{"compound": "conversion of adsorbed Ru(acac)3 into adsorbed Ru(CH3C(O)CHC(CH2)O)(acac)2 plus adsorbed H on Ru(10-15) covered beforehand with 10.6 B per nm²", "system": "1.69 nm² cell, acac: acetylacetonate", "method": "RPBE//rev-vdW-DF2", "remark": "the surface itself rearranges; the search may have missed a lower arrangement of the layer; it binds differently on the clean surface", "coverage-induced shift of the transition-state energy from its clean-surface value, both relative to the gas phase [eV]": 0.99}
{"compound": "Si(100)-(2×1), with one I on each dimer atom", "system": "etch step (*Si)2(*SiI)SiI + H2O(g) + H2O(g) → (*Si)2(*SiI)Si(OH) + HI(g) + H2O(g) (H2O replacing I, with a second H2O as the proton's relay), 1.18 nm² cell", "method": "transition-state theory on HSE06-D3(BJ)//r2SCAN+rVV10 with a CCSD(T) cluster correction", "remark": "r2SCAN+rVV10 missed its lab check on barriers; a higher saddle may lie on the way; includes the strain of a crowded layer", "common logarithm of the rate coefficient in s⁻¹ for crossing the barrier from the adsorbed state at 25 °C": -13.1, "common logarithm of the rate coefficient in s⁻¹ for crossing the barrier from the adsorbed state at 250 °C": -4.2, "common logarithm of the rate coefficient in s⁻¹ for crossing the barrier from the adsorbed state at 600 °C": 0.5}
{"compound": "HfO2", "space_group": "Pca21", "system": "substitutional tantalum impurity at the hafnium site next to a substitutional zirconium impurity at the hafnium site, charge -1, spin 1, about C1 symmetry, nucleus: Ta with 7 O at 2.12 to 2.30 Å, part of the defect and with the most spin", "method": "DD-PBE0 on HSE06 geometries", "remark": "the electron may be partly the host's own", "Voronoi atomic spin population ρ [electrons]": 1.282}
{"compound": "Ta(CH3)3Cl2* dissociation to Ta(CH3)3Cl* + Cl* on the (110) face of Al-terminated Al3Ta carrying 5.0 C2H5 per nm²", "system": "surface cell area 1.4 nm²", "method": "r2SCAN+rVV10//rev-vdW-DF2", "remark": "the same calculation in rev-vdW-DF2 missed its lab check on clean surfaces' barriers; the barrier may be too high, as the path starts above the reactants' lowest state; the layer rearranges into a higher form than its reference, and a lower one may exist; it binds differently on the clean surface", "coverage-induced shift of the transition-state energy from its clean-surface value, both relative to the gas phase [eV]": 0.82}